DFT results

MoO3·2H2O [P1, triclinic] was studied in r2SCAN+U+rVV10, where its upper phonon energy cutoff capturing nine-tenths of the lattice contribution to screening equals 124 meV.